| compound | space group | system | theory | conduction band minimum below the vacuum level [eV] |
|---|---|---|---|---|
| Bi2O2Se | C2/c | (100) surface, ending in Bi over O, from the bulk band edges | r2SCAN+rVV10 | 3.22 |